Computed values

r2SCAN on HSE06 geometries gives the (Nb_Zr + H_i) complex in baddeleyite (zirconium(IV) oxide) (charge -1, spin 1/2, about C1 symmetry, nucleus: O with 2 Zr at 2.03 to 2.14 Å and 1 Nb at 2.08 Å, 2.08 Å from the atom with the most spin) an e²qQ/h for ¹⁷O of -1.01 MHz and a Voronoi spin population of the atom of 0.036 electrons.
DD-r2SCAN gives the (Be_Ga + Va_As) complex in CuAu-I ordered GaInAs2 (atomically ordered alloy, global-minimum geometry for each charge state q) (remark: one charge would lose its carrier to a band; not checked against measurements) a (0/+2) transition level above the valence band of -0.04 eV, a pressure coefficient of ε(+2/0) − EV of -106 meV/GPa and a rate of change with pressure of EC − ET for the (+2/0) level of 205 meV/GPa.
ωB97M-V/C-PCM//B3LYP-D4 gives aqueous cleavage of the Si–O bond of SiF3–OGe(OH)3, a cluster model of the oxide of SiGe, by water assisted by H3PO4 (extra explicit waters: 3, etchant: 1 M, mechanism: associative) (remark: this method missed its lab check) a free energy of the product complex with respect to the isolated reactants at 25 °C of 25.5 kJ/mol.
LAK on r2SCAN geometries predicts that a hydroxyl's H at interstitial H (charge +1) in amorphous InGaZnO4 (cooled at 270 K/ps) (remark: such values missed their lab check, which had only other elements; a learned potential made the glass; some sites include a lasting rearrangement of the glass) has an unsigned quadrupolar coupling C_Q of the ²H nucleus, average of the 6 sites where its oxygen atom has bonds to 1 In and 2 Zn of 0.246 MHz.